Computed values

compound; space group; system; functional; calculated band gap [eV]
ordered SnS0.5Se1.5; P3m1, #156; biaxial ε∥ = +1%, (0001) plane; r2SCAN meta-GGA; 0.71